Calculated properties

orthorhombic CdSnSCl2 (space group Cmcm, #63), nanosheet, number of layers: 2 by HSE06 → IP 6.3 eV
monoclinic Y3Pt2Ni (space group P2_1/m, #11) by HSE06 (remark: doubtful: it includes the strain energy of another functional's geometry) → formation energy per atom -1.1 eV/atom